First-principles data

At the r2SCAN ΔSCF on HSE06 geometries level, an O atom (bonded to 1 O at 1.46 Å and 2 Al at 1.87 to 1.90 Å; bonded to the added O; 3.4 Å into the amorphous Al2O3 from the interface) at interstitial O (charge 0; 2.9 Å into the amorphous Al2O3 from the interface) in a stack of amorphous InGa<sub>3</sub>Zn<sub>2</sub>O<sub>8</sub> with an amorphous Al<sub>2</sub>O<sub>3</sub> overlayer (remark: atoms' shifts narrowly missed their lab check; one small model of the interface; includes a wider rearrangement of the stack; a final state kept from drawing electrons into an empty level) shows an O 1s chemical shift from the average binding energy in the bulk-like region of the amorphous Al<sub>2</sub>O<sub>3</sub> in the absence of the defect of 2.03 eV.
According to HSE06 hybrid DFT, the Zr–Ge complex (Zr<sub>Al</sub>–Ge<sub>Al</sub>) in aluminum nitride (lowest-energy structure taken separately for each charge) (remark: the pair may not be bound; its two charges lie on unlike sites or axes; not checked against measurements) has a (+2/0) charge transition level above the VBM at -1.5% hydrostatic volume change of 3.940 eV, a (+2/0) charge transition level above the VBM at +1.5% hydrostatic volume change of 3.830 eV, a (+2/0) charge transition level above the VBM at -2% biaxial strain in the (001) plane of 4.068 eV, a (+2/0) charge transition level above the VBM at +2% biaxial strain in the (001) plane of 3.684 eV, an ε(+2/0) − E<sub>VBM</sub> for the lowest-energy orientation under [100] uniaxial stress at -1% strain of 3.921 eV and an ε(+2/0) − E<sub>VBM</sub> for the lowest-energy orientation under [100] uniaxial stress at +1% strain of 3.846 eV.
According to r2SCAN+rVV10, the band of the umbrella of CH3 bonded to Si (one mode per cell) at the reacting site after the step SiH3CH3(g) → SiH2CH3* + H* (at the two atoms of one dimer (bare Si and bare Si)) on clean Si(001)-(2×1) surface (slab model with a cell area of 2.4 nm²) (remark: not checked against measurements; the product may have lower forms) has an infrared intensity per cell for polarization perpendicular to the surface of 1.6 km/mol.
According to harmonic transition-state theory on rev-vdW-DF2, the reaction SiH3N(CH3)2* → N(CH3)2* + SiH3* on Ru/Si-terminated CsCl-type RuSi(110) precovered with 12.3 F per nm² (periodic surface cell of 0.97 square nanometres) (remark: this method missed its lab check on clean surfaces' barriers; the surface itself rearranges; the layer rearranges into a lower form than its reference; an adsorbed state may be short-lived; it may split as it lands; the layer has a lower arrangement that the search missed; counts from the reactant's rearranged layer; the top may be too high, as its layer is in a higher form than the reactant's; may include a further rebuilding of the surface; only an estimate, as no saddle converged; may be too fast, as any rise to the separated fragments isn't counted) has a log10(k<sub>f</sub>/s⁻¹) at 200 °C of -53.2, a log10(k<sub>f</sub>/s⁻¹) at 300 °C of -41.9 and a log10(k<sub>f</sub>/s⁻¹) at 400 °C of -33.9.
According to HSE06 on r2SCAN geometries, an ordered alloy with Be substituting for 1 of 8 In atoms in indium phosphide in F-43m (electrically neutral F-43m cell of In<sub>7</sub>BeP<sub>8</sub>, shear loading along [11-2] on (111), fully relaxed apart from the imposed shear) (remark: not checked against measurements; earlier instabilities weren't tested) has an estimated ideal shear strength (ISS) at the peak strain from r2SCAN of 5.39 GPa.
According to TASK, O vacancy with added N near the amorphous La<sub>2</sub>O<sub>3</sub>/amorphous HfO<sub>2</sub> interface (distance from interface 1 into the amorphous HfO<sub>2</sub>: 0.5 Å) (remark: one site in one model; a metastable level in HSE06; the same calculation in HSE06 missed its lab check) has a (0/-1) charge transition level above the a-La<sub>2</sub>O<sub>3</sub> VBM of 0.20 eV.
According to r2SCAN ΔSCF on r2SCAN+rVV10 geometries, a C atom (in C4H12GaN2; bonded to 3 H and N; C-N 1.44 Å; one of 2 alike) of the adsorbed product of the step O-H* + Ga(NMe2)3 → O-Ga(NMe2)2* + HNMe2 on hydroxylated wurtzite ZnO(0001) (5.6 bridging OH/nm²) (0.92 nm⁻² coverage) (remark: its lab check passed, but had no case like this; the slab has an unscreened polarization field; the slab's own field lowers the top's lines by roughly 0.2 eV against the substrate's; the product may have lower forms) has a C 1s core-level binding energy (CLBE, from the surface's pre-adsorption vacuum level, aligned to one measured peak) of 288.48 eV.
At the PBEsol (partly with r2SCAN force constants) + T-matrix and Boltzmann transport level, Y on the Si site (Y<sub>Si</sub>) in zinc-blende silicon carbide (q = +1, S = 2/2, without phonon–carrier scattering, n<sub>def</sub> = 1×10²⁰ cm⁻³) (remark: the same calculation in r2SCAN missed its lab check on dopants that give free carriers; the defect's scattering is probably a little low; leaves out scattering by the defect's spin or reorientation; from a small supercell, whose images affect the defect strongly) shows an avg. phonon-defect relaxation rate 1/τ<sub>def</sub> (f = 2 THz) of 5.5 ns⁻¹, an avg. phonon-defect relaxation rate 1/τ<sub>def</sub> (f = 3 THz) of 140 ns⁻¹, an avg. phonon-defect relaxation rate 1/τ<sub>def</sub> (f = 4 THz) of 470 ns⁻¹, an avg. phonon-defect relaxation rate 1/τ<sub>def</sub> (f = 6 THz) of 76 ns⁻¹, an avg. phonon-defect relaxation rate 1/τ<sub>def</sub> (f = 8 THz) of 120 ns⁻¹ and an avg. phonon-defect relaxation rate 1/τ<sub>def</sub> (f = 12 THz) of 98 ns⁻¹.
At the DFT (PBEsol) level, the band of the symmetric C-H stretch of CH3 bonded to C (one mode per cell) at the reacting site after the step N-H* + Ru(EtCp)(dmpd) → N-Ru(EtCp)* + Hdmpd (dmpd = 2,4-dimethylpentadienyl) on β-Si<sub>3</sub>N<sub>4</sub>(0001) (NH<sub>2</sub>: 6.0 nm⁻², NH: 6.0 nm⁻²) (slab model with a cell area of 1.5 nm²) (remark: not checked against measurements; the product may have lower forms; rough, from few k-points) shows an IR band intensity per simulation cell (sum over both field directions parallel to the surface) of 30 km/mol.
At the TASK level, interstitial-type O defect near the boundary of non-crystalline HfO<sub>2</sub> on non-crystalline Al<sub>2</sub>O<sub>3</sub> (0.9 Å from interface 2 in a-Al<sub>2</sub>O<sub>3</sub>, bonded to 2 O for q = +2 and to 2 Al + 2 Hf for q = -2) (remark: one site in one model; a metastable level in HSE06; the glass itself may hold the carrier; its depth differs with its charge; the same calculation in HSE06 missed its lab check) shows a (+2/+1) charge transition level above the a-HfO<sub>2</sub> VBM of 0.38 eV.
At the rev-vdW-DF2//r2SCAN+rVV10 level, the reaction TiCl4 → TiCl3* + Cl* (dissociative adsorption) on Ru(0001) with an ordered (2×2) adlayer of hcp-site O at θ = 1/4 (1.01 nm² simulation cell) (remark: not checked against measurements; the product has a lower form) shows a reaction energy from separated reactants to product of -2.16 eV and an E<sub>rxn</sub> at the most stable site found (product vs. separated reactants) of -2.45 eV.
According to r2SCAN meta-GGA, a Ga atom (bonded to 4 O; 3.67 Å from the defect) at an O vacancy holding two H (charge 0; as two H on metals; the missing O was bonded to 3 Ga; nearest metals Ga at 1.9 Å, Ga at 1.9 Å, Ga at 2.1 Å, Ga at 3.1 Å and Ga at 3.6 Å) in a-In-Ga-O (cation ratio In:Ga = 1:5) (remark: not checked against measurements; a learned potential made the glass; with the core hole its sign may differ) has an initial-state chemical shift of the Ga 1s binding energy from its mean in the defect-free film of 0.04 eV and a change in the atom's initial-state Ga 1s binding energy on introducing the defect of 0.03 eV.